Simulation summary

[Stillinger-Weber (force field)] HgZn₂SeTe₂ (P3m1, #156), -3.6% isotropic strain within the (0001) plane: strain energy Es = 23.27 meV atom⁻¹, direction-averaged in-plane stress σip (positive for tension) = -4.205 GPa
[PBE] layered hexagonal AlN, uniaxial strain ∥ [0001]: -2.4%: strain energy Es = 4.270 meV atom⁻¹, uniaxial tensile stress (negative in compression) = -5.730 GPa
[PET-MAD-S 1.6+D3(BJ) (machine-learned potential)] CuAu-ordered Al₀.₅Ga₀.₅N, +1% isotropic strain within the (001) plane: strain energy Es = 2.003 meV atom⁻¹, direction-averaged in-plane stress σip (positive for tension) = 2.841 GPa
[GFN1-xTB (tight binding)] Ge2Si (P3m1), +4.5% biaxial strain in the (0001) plane: strain energy Es = 38.88 meV atom⁻¹, direction-averaged in-plane stress σip (positive for tension) = 5.249 GPa